{"compound": "Ga2MnS3Te", "space_group": "#1", "system": "titanium substitutional on gallium (site 1 of 2), on 1 of 10 sublattice sites", "method": "GGA-PBEsol", "energy of substitution [eV]": -0.64}
{"compound": "Ba2SnBi2", "space_group": "Cc", "system": "La substituting for Ba (7-fold site), 1 in 12", "method": "MACE-MPA-0 (machine-learned potential)", "energy of substitution [eV]": 0.17}